r2SCAN+rVV10 predicts that individual Ca atom on a free-standing 1H-MoSe₂ membrane with a single-atom Mo vacancy (at the saddle point for penetration through the sheet) has an out-of-plane distance from the center plane of the sheet of 2.19 Å, an electrons lost by Ca according to Bader charge analysis of 1.46 e, a Hirshfeld magnetic moment of Ca of 0.01 μ_B, a total magnetisation of 2 μ_B, a nearest-neighbor Ca–Se distance of 2.60 Å and a deformation energy, E_def, of the 2D sheet of 1.72 eV.